Simulation summary

## alpha-quartz silicon dioxide [P3221, No. 154], (0001) face, slab thickness = 7.3 Å
DFT (PBEsol) results
IP: 8.50 eV
expt.: SiO2 (amorphous): ionisation energy 9.4 eV

## InAlTe2 [P-6m2, No. 187]
r²SCAN+D3(BJ) results
C33: 28.63 GPa
C44: 7.97 GPa
VRH Poisson's ratio: 0.248

## Sn2NBr [Pmn21, No. 31], ultrathin sheet, 1L
PBE+D3(BJ) results
theoretical E_g^dir: 0.664 eV

## scheelite strontium tungstate [I41/a, No. 88], (001) face, slab thickness = 11.8 Å
optB86b-vdW results
electron affinity (EA): 3.07 eV

## ZrTiO4 (zirconium titanate) [Pmma, No. 51], (100) face, slab thickness = 9.7 Å
DFT (PBE) results
IP: 6.51 eV

## KRbAu2 [Fm-3m], (110) surface, 5.8 Å film
PET-MAD-S 1.6 (machine-learned potential) results
surface energy per unit area: 0.22 J m⁻²

## Si2GeSn [P3m1, No. 156], neutral Vac_{Si} (next to 1 Si and 3 Sn), pure-element reservoirs, 36-atom supercell
RPBE results
energy of formation: 1.26 eV

## La2Ni2In [P4/mbm, No. 127], (100) face, slab thickness = 3.8 Å
DFT (PBEsol) results
electron work function: 2.50 eV

## Ta [Im-3m], (110) surface, 9.3 Å film
BLYP results
DOS near E_F (about ±0.2 eV): 1.390 states/eV per atom

## CoPtNi [Imm2]
PET-OMat-S (machine-learned potential) results
E_f: -0.08 eV atom⁻¹

## Ti3AlN4 [P-43m, No. 215]
DFT-LDA results
DOS near E_F (about ±0.4 eV): 0.548 states/eV per atom

## CuZnSe2 [R3m, No. 160], (11-20) face, slab thickness = 5.8 Å
PBE+D3(BJ) results
remark: doubtful: it includes the strain energy of another functional's geometry
surface energy per unit area: 0.71 J m⁻²

## Sn5Si [P-3m1, No. 164], neutral Cu_{i}, 36-atom host supercell
HSE06 hybrid DFT results
theoretical ε(lowest unoccupied) − ε(highest occupied): 0.000 eV
maximum local spin moment: 0.065 Bohr magnetons

## TaVO5 [P21/m, No. 11], (010) face, slab thickness = 3.7 Å
DFT (PBEsol) results
theoretical electronic band gap: 1.81 eV

## Sr2MgH6 [P-3m1], (10-10) surface, 4.7 Å film
DFT (PBE) results
electron affinity (EA): 1.27 eV

## Ta2GeTe [Imm2, No. 44], (010) face, slab thickness = 5.4 Å
DFT (PBE) results
theoretical electronic band gap: 0.00 eV

## CdCl2 (cadmium(II) chloride) [R-3m, No. 166], ultrathin sheet, 3 ML
PBE+D3(BJ) results
electron affinity (EA): 4.31 eV

## Si2CGe [I-42d], (110) surface, 3.5 Å film
r2SCAN meta-GGA results
surface energy per unit area: 1.04 J m⁻²

## MgZnHgTe3 [Imm2], (100) surface, 11.2 Å film
DFT-LDA results
remark: doubtful: it includes the strain energy of another functional's geometry
surface energy per unit area: 0.36 J m⁻²

## Cu2GaAlO4 [P-3m1, No. 164], (11-20) face, slab thickness = 7.3 Å
DFT (PBEsol) results
IP: 4.75 eV

## Ge3Si3N8 [R3, No. 146], neutral Vac_{Si}, pure-element reservoirs, 28-atom supercell
DFT (PBEsol) results
remark: doubtful: it includes the strain energy of another functional's geometry
energy of formation: 10.20 eV

## B1 barium telluride, (110) face, slab thickness = 7.5 Å
PBE+D3 results
electron affinity (EA): 2.37 eV
expt.: BaTe (cubic, Fm-3m): electron affinity 1.43 eV (298 K)

## wurtzite zinc telluride, (11-20) face, slab thickness = 4.3 Å
DFT-LDA results
remark: doubtful: it includes the strain energy of another functional's geometry
surface energy per unit area: 0.37 J m⁻²
expt.: ZnTe (F-43m): surface energy 0.56 J/m² ((110) face, fracture energy, fracture experiments)

## L10 MnGa [P4/mmm, No. 123], neutral Ga_{Mn}, supercell of 32 atoms, under gallium-rich conditions
DFT (PBEsol) results
energy of formation: 0.45 eV